DFT results

Within r2SCAN, a neutral In interstitial in TlHgInCl6 (space group P312) (27-atom cell, from the pure elements) is found to have an E_f of 0.12 eV.
Within WC, Cu3AuAg2Zn8 (space group Pm) (remark: doubtful: it includes the strain energy of another functional's geometry) is found to have an enthalpy of mixing ΔH_mix from the R-3m end members Au2AgZn4 and Cu2AgZn4 of 37.16 meV atom⁻¹.
hexagonal Ti5In (space group P-62m, no. 189) was studied in PBEsol, where its mean density of states in a window of roughly ±0.4 eV centred on E_F equals 1.181 states/eV per atom.
Neutral antisite tin on the titanium sublattice in monoclinic SnTiF6 (space group C2/c, no. 15) (48-atom supercell) was studied in HSE06, where its theoretical largest spacing between adjacent energy levels near the Fermi level equals 4.112 eV and its theoretical E_gap (HOMO-LUMO) equals 4.112 eV.
Within PBEsol, the (100) surface of YRhPO (space group P4/nmm) (5.9 Å film) is found to have a work function Φ of 4.19 eV.
Within r2SCAN+D3(BJ), a 2D form of monoclinic MgB2F8 (space group C2/m, no. 12) (layer count 1) is found to have an energy of cleavage of 0.26 J/m2.
Neutral antisite scandium on the zirconium sublattice in tetragonal Sc2ZrZn (space group P4/mmm, no. 123) (supercell size: 32 atoms, reference: pure elements) was studied in LDA (remark: doubtful: it includes the strain energy of another functional's geometry), where its E_f equals 0.05 eV.
A neutral Pt-on-Cu antisite (site 5 of 5) in Pt4NiCu11 (space group Fmmm) (32-atom cell, from the pure elements) was studied in PBEsol, where its E_f equals 0.17 eV.
Within LDA (VWN), orthorhombic SrPb2Te2Se (space group Immm, no. 71) is found to have an electron band mass of 0.17 m_e.
Within OFR2, a neutral vacant platinum site in hexagonal MgPt2Ga (space group P63/mmc, no. 194) (supercell size: 32 atoms, reference: pure elements) (remark: doubtful: it includes the strain energy of another functional's geometry) is found to have an E_f of 1.32 eV.
Within HSE12, a (110) surface slab of Sc3RuAg2 (thickness: approx. 9 Å, indexing: ordered cell, substitution: Cu for outermost Ag) is found to have a theoretical energy gap of 0.00 eV.
Within HSE06, the (0001) trigonal Ir2Rh surface (space group P-3m1, no. 164) (13.2-Å-thick slab) is found to have a theoretical energy gap of 0.00 eV.